Computed values

r²SCAN gives Al-site Gd (GdAl) in Al$_{7}$BN$_{8}$ (Cm) (atomically ordered alloy, substitution at the 4b Wyckoff site, 4 neighbouring N atoms, average site–N distance 1.90 Å) a nearest-neighbour distance d$_{NN}$ of Gd (neighbour: N), charge -2 of 2.20 Å and a displacement of Gd from the lattice site in charge state -2 of 0.10 Å.
rev-vdW-DF2 predicts that the band of the O-H stretch of OH bonded to Hf (one mode per cell) at the reacting site before the step O-H* + O-MoO2Cl* → (O)2MoO2* + HCl (earlier: MoO2Cl2 binds at O-H and loses Cl as HCl) on hydroxylated m-HfO$_{2}$(-111) surface (OH coverage: 2.3 nm⁻² terminal, 2.3 nm⁻² bridging) (cell covering 1.3 square nanometres) (remark: such values missed their lab check in r2SCAN+rVV10; other bonds also changed, which the equation doesn't show) has a harm. freq. of 3687 1/cm.
TASK gives the hydrogen interstitial (H_i) in the vicinity of the monolayer MoS$_{2}$/a-Al$_{2}$O$_{3}$ interface (0.4 Å into monolayer MoS$_{2}$ from interface 2, bonded to 1 O in charge state +1 and to 1 Al in charge state -1) (remark: one site in one model; not converged with the cell's size; its depth differs with its charge; the same calculation in HSE06 missed its lab check) a Hubbard U of the defect level, U_eff, with q = 0 as the middle charge state of -3.40 eV.
PBEsol on HSE06 geometries predicts that a Si dangling bond (backed by three Si, a centre of the Pb family) (charge 0; spin moment 1 μB; 1.0 Å into the Si from the interface; nearest its centre are Si at 0.0 Å, Si at 2.3 Å and Si at 2.4 Å) in a stack of SiO$_{2}$-covered Si(001) (remark: atoms' shifts narrowly missed their lab check; one small model of the interface) has an initial-state Si 2p XPS shift produced by the defect at a single atomic site 3.9 Å from its center of 0.01 eV, an initial-state O 1s XPS shift produced by the defect at a single atomic site 3.9 Å from its center of 0.00 eV, a defect-induced Si 2p XPS binding energy shift in the initial-state approximation, averaged over 2 atoms located 4.0 Å from the center of the defect of 0.00 eV, an initial-state O 1s XPS shift produced by the defect at a single atomic site 4.1 Å from its center of -0.01 eV and an initial-state O 1s XPS shift produced by the defect at a single atomic site 4.2 Å from its center of -0.01 eV.